According to HSE06 (partly with r2SCAN force constants) + T-matrix and Boltzmann transport, an interstitial F atom (Fᵢ) in 4H-SiC (4H polytype, -1 charge state, defect concentration 1×10²⁰ cm⁻³, free-carrier scattering neglected, directionally averaged) (remark: the same calculation in r2SCAN missed its lab check on dopants that give free carriers; the defect's scattering is probably a little low; from a small supercell, whose images affect the defect strongly) has a lattice thermal conductivity κL at 200 K of 576 W/m·K, a lattice thermal conductivity κL at 400 K of 221 W/m·K and a lattice thermal conductivity κL at 600 K of 139 W/m·K.